When the reaction Ru(cymene)(tmm)* → Ru(CH2C(CH)CH2)(cymene)* + H* on Ru(0001) precovered with 7.5 CO per nm² (1.59 nm² cell, cymene: p-cymene, tmm: trimethylenemethane) is calculated with harmonic transition-state theory on RPBE//rev-vdW-DF2 (remark: a lower path may have been missed; may be too fast, as any rise to the separated fragments isn't counted; the reactant is unbound in this method, so this means little), the log10 of the forward rate constant in s⁻¹ (200 °C) is 8.3, the log10 of the forward rate constant in s⁻¹ (300 °C) is 9.1 and the log10 of the forward rate constant in s⁻¹ (400 °C) is 9.7.
When the bond scission of adsorbed CF3C(O)O that gives CF2C(O)O* and F* on rhodium (100) is calculated with harmonic transition-state theory on RPBE//rev-vdW-DF2, the log10 of the forward rate constant in s⁻¹ (200 °C) is -3.7, the log10 of the forward rate constant in s⁻¹ (300 °C) is -0.8, the log10 of the forward rate constant in s⁻¹ (400 °C) is 1.2 and the log10 of the backward rate constant in s⁻¹ (300 °C, per site at unit coverages) is 2.8.